When CaYGa in #63 is calculated with r2SCAN, the energy width ΔE of the hyperbolic window is 0.00 eV and the mean ε2 over 800–2500 nm (interband only, no Drude term) is 27.